DFT results

With r²SCAN, we obtain for Sc3Zr2N4 in R-3m a formation energy of -1.9 eV/atom.

With r2SCAN+rVV10, we obtain for WBe2C2 in P63/mmc a formation energy of -0.2 eV/atom.

Calculations on AcTh2P2 in P4/nmm with r²SCAN yield a formation energy of -1.4 eV/atom.

Calculations on Cs2AgAs2O7 in Imm2 with r²SCAN yield a formation energy of -1.4 eV/atom.